Calculated properties

formula & symmetry & method & result \\
\hline
La3Fe2Sn4 & C2/m & r2SCAN meta-GGA & formation energy -0.54 eV per atom \\
hexagonal Ag2In3Sc3 & P-62m & r2SCAN meta-GGA & nearest neighbours (Sc–Ag) 2.88 Å; nearest neighbours (Ag–In) 2.93 Å \\
tetragonal Fe5Pt4 & I4/mmm & r2SCAN meta-GGA & mean Bader basin volume (Fe) 10.6 Å³; mean Bader basin volume (Pt) 17.8 Å³ \\
monoclinic Ba2LaNbO6 & C2/m & r2SCAN meta-GGA & mean electron effective mass 0.87 electron masses \\